Simulation summary

HSE06 predicts that interstitial Ti in 4H-SiC (P63mc) (4H polytype, charge +2, spin 1, about C3v symmetry, nucleus: C with 4 Si at 1.87 to 2.05 Å and 1 Ti at 2.09 Å, 2.09 Å from the atom with the most spin, mean of 3 alike) has an A_iso(¹³C) of -1.99 MHz, a b(¹³C) (where A∥ = a + 2b) of -1.41 MHz, a site spin magnetisation (Voronoi-cell integration) of 0.094 electrons, an atomic s spin population ρ_s (PAW sphere) of 0.001 electrons and a spin-up minus spin-down p occupation in the atom's PAW sphere of 0.038 electrons. r2SCAN on HSE06 geometries predicts that the V_{C}-As_{C} associate in diamond (carbon) (charge +1, spin 1, about D3d symmetry, nucleus: C with 4 C at 1.54 to 1.56 Å, 2.46 Å from the atom with the most spin, mean of 6 alike) (remark: in a test radical the isotropic part was over 25% off the all-electron value) has an A_iso(¹³C) of 3.98 MHz and a b(¹³C) (where A∥ = a + 2b) of 1.20 MHz.